gas-phase electron-impact dissociative ionization IrH(CO)4 + e⁻ → H⁺ + Ir(CO)4 + 2e⁻ | PBE0-D3(BJ)//ωB97X-D3(BJ) (remark: not checked against measurements) | thermochemical threshold Eth(0 K): 16.64 eV
single Mo adatom on the Ru(0001) surface alloy with 25 at.% Mg in the outermost layer | PBEsol (remark: the same calculation in r2SCAN+rVV10 missed its lab check on metal adatoms; the added element's arrangement is assumed) | E_ads (vs. isolated atom, negative = bound): -6.509 eV
SiF4 on an a-SiO2 surface with an OH density of 4.1 nm⁻², molecular adsorbate, areal density 0.69 nm⁻² | HSE06-D3//r2SCAN+rVV10 (remark: the same calculation in r2SCAN+rVV10 missed its lab check; one small patch, and a learned potential made the glass; the surface is metastable, as it has a lower form) | binding energy to the surface (negative if bound): -0.49 eV
gaseous Pt(CO)4, name: tetracarbonylplatinum | B2GP-PLYP-D3(BJ)//ωB97X-D3(BJ) (remark: this method's mean absolute error is over its lab check's limit) | adiabatic IP: 8.51 eV
amorphous mixed oxide of indium, gallium and zinc in the atomic proportions 5:1:6, Zn atom (bonded to 5 O; 3.77 Å from the defect) at an O vacancy holding one H (charge -1; as H on metal; the missing O was bonded to 1 In, 1 Ga and 2 Zn; nearest metals Zn at 2.0 Å, In at 2.1 Å, Zn at 2.3 Å, Ga at 2.4 Å and Zn at 2.9 Å) | LAK on r2SCAN geometries (remark: such values missed their lab check; a learned potential made the glass; it may ionize in a larger cell; metals trap two of the electrons, and in HSE06 such forms are almost never as stable as charge +1; the sign means little, as η is near 1) | ⁶⁷Zn C_Q: -23.4 MHz
h-BN-like GaN with 18.8% Si and 6.25% compensating vacancies on the cation sublattice, constrained to be planar, zero pressure, one Ga36Si9N48 SQS | LDA (remark: the same calculation in HSE06 missed its lab check) | computed band-gap energy (counting any defect levels): 1.77 eV
the reaction Si3H8* → SiH3SiHSiH3* + H* on Co/Si-terminated CoSi(100) | optB88-vdW//rev-vdW-DF2 (remark: not checked against measurements; an adsorbate has partly split) | ΔEr (each adsorbed species calculated separately): -0.30 eV
perovskite BaTiO3 with 5 Sn for Ti in 8 formula units, one quasi-random cell, stress-free, space group Amm2, pseudocubic axes a ≤ b ≤ c | r2SCAN+rVV10 (remark: not checked against measurements; includes local shifts around the defects) | average Ti polar off-centering along a: 0.000 Å | mean Ti polar displacement ⟨ub⟩: 0.094 Å | average c-axis polar displacement of titanium atoms: 0.094 Å | ionic polarisation using formal charges: 7.7 μC/cm2